| Compound | Space group | System | experimental value | Functional | Remark | Surface energy [J/m2] |
|---|---|---|---|---|---|---|
| Ti₂NbC(100) | C2/m | 9.9 Å slab | - | r2SCAN meta-GGA | - | 2.28 |
| ordered Mg₀.₅Zn₀.₅Se(100) | Pna2₁ | 10.6 Å slab | - | HSE06 hybrid DFT | - | 0.38 |
| Rb₂Si₂Se₅(010) | C2/c | 8.0 Å slab | - | r2SCAN meta-GGA | doubtful: it includes the strain energy of another functional's geometry | 0.11 |
| TiNi₄Cu₃(100) | I4/mmm | 3.6 Å slab | - | PET-OMat-S (machine-learned potential) | - | 2.00 |
| CrNi2 | I4/mmm | (001) surface, 10.7 Å film | - | r2SCAN meta-GGA | - | 2.50 |
| TiV2Ir | F-43m | (110) surface, 6.4 Å film | - | HSE06 hybrid DFT | doubtful: it includes the strain energy of another functional's geometry | 2.86 |
| NbW₄Mo(100) | C2/m | 15.5 Å slab | - | HSE06 hybrid DFT | doubtful: it includes the strain energy of another functional's geometry | 3.85 |
| PtAg₂(101̄1) | P3̄m1 | 11.4 Å slab | - | EAM (force field) | - | 1.47 |
| AuAg₄(110) | I4/m | 13.6 Å slab | - | HSE06 hybrid DFT | doubtful: it includes the strain energy of another functional's geometry | 0.91 |
| In5N3P2 | R3m | (11-20) surface, 3.7 Å film | - | PET-OMat-S (machine-learned potential) | - | 0.49 |
| ZrAg₄(001) | Immm | 21.8 Å slab | - | SCAN+rVV10 | doubtful: it includes the strain energy of another functional's geometry | 1.19 |
| Mg₂CdZn₂Se₅(100) | Imm2 | 4.1 Å slab | - | DFT-LDA | doubtful: it includes the strain energy of another functional's geometry | 0.49 |
| cubic TiAl₃(111) | - | 9.1 Å slab | - | r2SCAN meta-GGA | - | 1.10 |
| Zr₆Ti₁₂O(112̄0) | R3̄m | 9.0 Å slab | - | HISS | doubtful: it includes the strain energy of another functional's geometry | 1.92 |
| Ta4NbC5 | I4/m | (001) surface, 4.4 Å film | - | r2SCAN+SOC | doubtful: it includes the strain energy of another functional's geometry | 1.79 |
| LuBiO₂(112̄0) | R3̄m | 6.8 Å slab | - | vdW-DF-cx | - | 1.17 |
| AuSnInSe₃(010) | Cmcm | 13.9 Å slab | - | DFT-LDA | doubtful: it includes the strain energy of another functional's geometry | 0.45 |
| L21 TiPd₂Al(110) | - | 15.3 Å slab | - | HISS | doubtful: it includes the strain energy of another functional's geometry | 1.59 |
| Ti₂TaNbN₄(100) | I4/mmm | 10.8 Å slab | - | rev-vdW-DF2 | doubtful: it includes the strain energy of another functional's geometry | 1.63 |
| CaAgBi(101̄0) | P6₃mc | 8.3 Å slab | - | BEEF-vdW | doubtful: it includes the strain energy of another functional's geometry | 0.67 |
| Au2Cu3 | Immm | (110) surface, 8.6 Å film | Cu0.6Au0.4 (alloy): mean surface energy = 0.93 J/m² (1123 K) | SG4 | doubtful: it includes the strain energy of another functional's geometry | 1.38 |
| Sr₃In₄Al₂(010) | C2/m | 7.3 Å slab | - | MACE-MPA-0 (machine-learned potential) | - | 0.64 |
| Rb2SbF5 | Cmcm | (001) surface, 16.9 Å film | - | DFT (PBEsol) | - | 0.23 |
| Ti₅Co₆Ni(001) | Immm | 11.8 Å slab | - | DFT (PBEsol) | - | 2.41 |